[DFT-PBEsol] α-cristobalite SiO2(101) with 4.9 single silanols per nm², band of the antisymmetric Hf-Cl stretch of Cl bonded to Hf (one mode per cell) at the reacting site before the step O-HfCl3* + tBuOH → O-HfCl2(OtBu)* + HCl (earlier: HfCl4 binds at O-H and loses Cl as HCl), 1.6 nm² cell (remark: not checked against measurements; less sure, as it couples to atoms that were held): IR band intensity per simulation cell (electric field along the surface normal) = 4.8 km/mol